formula, symmetry, system, theory, remark, result, observed
zinc-blende BN, -, Ta incorporated on the B sublattice, r2SCAN with HSE06 band edges, "spin-orbit coupling matters here, and is left out; less sure for a partly filled d or f shell; the host's gap may be too narrow", (+2/+1) level relative to the valence band maximum 2.67 eV; (+2/+1) level's depth below the conduction band minimum 3.12 eV; (+1/0) level relative to the valence band maximum 4.06 eV; (+1/0) level's depth below the conduction band minimum 1.73 eV, -
wurtzite AlN, P63mc, "Ge on Al's site next to O on N's site, in its lowest form at each charge", HSE06, not checked against measurements, (0/-2) level relative to the valence band maximum 5.35 eV; pressure coefficient of the (0/-2) transition level relative to the valence band maximum 24 meV/GPa; pressure coefficient of the depth of the (0/-2) charge transition level below the conduction band edge 19 meV/GPa, -
"O_i defect in amorphous Ga-Zn oxide, cation ratio Ga:Zn = 1:5", -, "site that at defect charge 0 hosts a peroxo group, with two O–Zn bonds of 1.94 and 2.00 Å from one O and two of 1.96 and 1.97 Å from the other", HSE06, "a learned potential made the glass; not checked against measurements, and a related check on crystals missed; one site in one model", (0/-2) level relative to the valence band maximum 1.45 eV, -
Si vacancy (V_Si) in an unsupported WSi₂N₄ monolayer, -, -, rev-vdW-DF2, an unsure charge correction; such values missed their lab check, (-1/-2) level relative to the valence band maximum 0.88 eV; (-1/-2) level's depth below the conduction band minimum 1.20 eV; vacuum-aligned ε(-1/-2) -4.47 eV, -
monoclinic HfO₂, P2₁/c, "F incorporated on the O sublattice neighboring an O monovacancy, at O sites with 4 Hf neighbors (average 2.20 Å) and 3 Hf neighbors (average 2.08 Å), spin moment 0 μB in the -1 charge state and 1 μB in the -2 charge state", HISS, this method missed its lab check, (-1/-2) level relative to the valence band maximum 6.37 eV; (-1/-2) level's depth below the conduction band minimum 0.21 eV, -
alpha-quartz SiO₂, -, "C incorporated on the O sublattice neighboring interstitial H, N↑ − N↓ equivalent to 1 μB at q = 0 and 0 μB at q = -1", HSE06, -, (0/-1) level relative to the valence band maximum 5.16 eV; (0/-1) level's depth below the conduction band minimum 2.67 eV, -
diamond cubic Si, -, "Ta substitutional, N↑ − N↓ equivalent to 0 μB at q = +1 and 1 μB at q = 0", r2SCAN, this method missed its lab check, (+1/0) level relative to the valence band maximum 0.15 eV; (+1/0) level's depth below the conduction band minimum 0.62 eV, "Si (Fd-3m): defect level above the valence band 0.58 eV (for Ta, donor), defect level below the conduction band 0.43 eV (for Ta, donor)"
vacancy of S beside a vacancy of S across the layer in free-standing monolayer SnS (puckered), -, -, HSE06, such values missed their lab check, (+1/0) level relative to the valence band maximum 0.85 eV; (+1/0) level's depth below the conduction band minimum 1.39 eV; vacuum-aligned ε(+1/0) -4.37 eV; (0/-1) level relative to the valence band maximum 1.63 eV; (0/-1) level's depth below the conduction band minimum 0.60 eV; vacuum-aligned ε(0/-1) -3.58 eV, -